First-principles data

crystal	symmetry	system	theory	remark	result
C10H10Br2O2	Cc	at 2 GPa	r2SCAN+rVV10	-	hole mass (harmonic mean over directions) 2.062 m_e
CH7Ga3O	No. 2	-3.6% biaxial strain in the (010) plane	TASK	-	hole mass (harmonic mean over directions) 1.115 m_e
rhombohedral perovskite BiAlO3	-	-1.2% uniaxial strain along [11-20]	r²SCAN	doubtful	hole mass (harmonic mean over directions) 1.830 m_e
tetragonal zircon BiVO4	No. 141	-1.2% biaxial strain in the (001) plane	GGA-PBEsol	-	hole mass (harmonic mean over directions) 0.716 m_e; energy relative to the unstrained cell 2.895 meV/atom; mean in-plane stress, positive in tension -2.451 GPa
Ba2Lu2O5	No. 46	+0.75% biaxial strain in the (100) plane	GGA-PBEsol	doubtful	hole mass (harmonic mean over directions) 0.863 m_e
SrTl2MoWO8	No. 160	-	r²SCAN	-	hole mass (harmonic mean over directions) 1.195 m_e
BaCaZnP2	No. 36	-	SG4	-	hole mass (harmonic mean over directions) 0.733 m_e
ilmenite-type MgGeO3	No. 148	-1.5% uniaxial strain along [1-100], other dimensions held	mBJ	doubtful	hole mass (harmonic mean over directions) 1.883 m_e
AgC2N3	Cmcm	+2% uniaxial strain along [001], other dimensions held	GGA-PBEsol	doubtful	hole mass (harmonic mean over directions) 1.187 m_e
LiScO2	No. 166	-	r²SCAN	-	hole mass (harmonic mean over directions) 1.175 m_e
MnB2GeO6	No. 148	spins ferromagnetic	HISS	doubtful	hole mass (harmonic mean over directions) 2.628 m_e
CaMgMo2N6	No. 1	+2% biaxial strain in the (010) plane, other dimensions held	SCAN	-	hole mass (harmonic mean over directions) 1.139 m_e
CuGaCl4	No. 82	-	HSE	doubtful	hole mass (harmonic mean over directions) 7.380 m_e
O1-NiO2	P-3m1	-1.5% uniaxial strain along [0001]	rVV10	doubtful: it relaxed to a cell whose proportions differ from the given one's by over 8%	hole mass (harmonic mean over directions) 3.251 m_e; energy relative to the unstrained cell 0.351 meV/atom; uniaxial stress, positive in tension -0.783 GPa
C28H12F4N4O2S2	No. 2	at 1 GPa	r2SCAN+D3(BJ)	doubtful: the cell isn't fully relaxed	hole mass (harmonic mean over directions) 1.272 m_e
Pb2CdSnTe4	No. 166	-	BEEF-vdW	-	hole mass (harmonic mean over directions) 0.315 m_e
AuIF6	No. 225	-	GGA-PBEsol	-	hole mass (harmonic mean over directions) 0.486 m_e; shear modulus (Hill average) 0.54 GPa; Young's modulus (Hill average) 1.61 GPa; energy relative to the Immm structure 0.010 meV/atom; Poisson's ratio (Hill average) 0.493
Zn4S2SeTe	P3m1	-2% uniaxial strain along [0001]	GGA-PBEsol	-	hole mass (harmonic mean over directions) 0.289 m_e; energy relative to the unstrained cell 3.278 meV/atom; uniaxial stress, positive in tension -2.194 GPa
C2Cl16Si6	No. 2	at 4.5 GPa	rVV10	doubtful	hole mass (harmonic mean over directions) 2.408 m_e
NiN4H6O4	No. 12	-	r2SCAN+rVV10	doubtful	hole mass (harmonic mean over directions) 6.536 m_e
ordered Ga0.75Al0.25P	No. 8	-	r²SCAN	-	hole mass (harmonic mean over directions) 0.320 m_e
ordered PbS0.625Se0.125Te0.25	No. 10	-	r²SCAN	doubtful	hole mass (harmonic mean over directions) 0.131 m_e
Rb2TeCl4Br2	No. 139	+0.8% uniaxial strain along [110]	GLLB-SC	-	hole mass (harmonic mean over directions) 1.548 m_e
Au2CdSiSe4	Pmn21	-	vdW-DF	doubtful	hole mass (harmonic mean over directions) 0.680 m_e